Calculated properties

With PBE0-D3(BJ) on r²SCAN+rVV10 geometries, we obtain for one Kr atom in compacted amorphous SiO2 (at one cell's bottleneck, in a ring of 9 Si and 9 O atoms, centred 2.16 Å from the nearest atom of the undisturbed glass, closest contact Kr to O 2.62 Å) (remark: not checked against measurements; the glass is a bond-switching model) a percolation barrier for permeation through the glass, measured from the free gas of 3.10 eV and a migration energy E_m (deepest site to the peak of the lowest-barrier path across the glass) of 2.77 eV. With rev-vdW-DF2 on r²SCAN+rVV10 geometries, we obtain for one HF molecule in organosilicate glass (SiCOH) with CH3/Si = 2/3 (Si27C18O45H54 model) (at one cell's bottleneck, centred 1.94 Å from the nearest atom of the undisturbed glass, closest contact H to O 2.08 Å) (remark: not checked against measurements; the glass is a bond-switching model; one of the path's saddles is unconfirmed, so the barrier may be too low; a lower path may be missing) a percolation barrier for permeation through the glass, measured from the free gas of -0.10 eV and a migration energy E_m (deepest site to the peak of the lowest-barrier path across the glass) of 0.44 eV.